Computed values

K2PbSnTe4 (I-42m)
functional: r²SCAN+rVV10
mean electron effective mass: 0.36 electron masses

ZnVO(SeO₃)₂ (P2₁/c, #14)
functional: r²SCAN+U
effective density of valence states at 300 K: 4.9e+20 per cm³
distance to the next valence band of its spin: 0.01 eV
distance to the valence top of the other spin: 0.10 eV

Cu3GeSe4 (I-42m)
functional: DFT-r2SCAN
remark: metallic, and in good metals electrons carry most of the heat
electronic thermal conductivity by Wiedemann Franz at 300 K: 25 W/(m K)
bulk over shear modulus: 2.74
longitudinal sound speed: 4.33 km/s
transverse sound speed: 2.15 km/s
mean sound speed: 2.41 km/s
Debye temperature: 260 K
minimum lattice thermal conductivity: 0.63 W/(m K)

Ca₅Bi₃O₁₂ (P6̄2m, #189)
functional: DFT-r2SCAN
mean Bader basin volume (Ca): 11.9 Å³
mean Bader basin volume (Bi): 13.7 Å³
mean Bader basin volume (O): 14.6 Å³

Li₂CaAl₂Ge₂ (R3̄m, #166)
functional: DFT-r2SCAN
field gradient Vzz (Ge): -4.24 ×10²¹ V/m²
field gradient's asymmetry (Ge): 0.00
quadrupole coupling size (Ge): 20.1 MHz
highest NQR line (Ge): 3.35 MHz

Ag₅BiSe₄ (C2/m, #12)
functional: r²SCAN shifted to the HSE06 gap
refractive index at long wavelengths: 3.76
electronic permittivity: 14.2
refractive index at 589 nm: 4.32
birefringence at long wavelengths: 0.125
birefringence at 589 nm: 0.599
onset of direct absorption at 1 per μm: 1.20 eV

In2SnGeP4 (Fmm2)
functional: DFT-r2SCAN
formation energy: -0.10 eV per atom

La3SnN (Pm-3m)
functional: r²SCAN+rVV10
unscreened plasma energy of free electrons: 4.14 eV
lowest plasmon: 11.08 eV
sunlight absorbed by an opaque piece: 51 %
daylight through a 10 nm film: 32 %
mean interband ε2 from 800 to 2500 nm: 18

Cs2BaSrF6 (P21/c)
functional: DFT-r2SCAN
formation energy: -3.63 eV per atom

BaCaGa2Al2 (P-3m1)
functional: DFT-r2SCAN
calculated band gap: 0.00 eV

ordered LaPt₂Sn₁.₅Ge₀.₅ (P4̄m2, #115)
functional: DFT-r2SCAN
colour CIELAB (L*): 75
colour CIELAB (a*): -1
colour CIELAB (b*): 12
colour CIELAB (C*): 12

Eu₂H₃Br (P3̄m1, #164)
functional: r²SCAN+U
mean spins with what they induce (Eu): 6.99 μB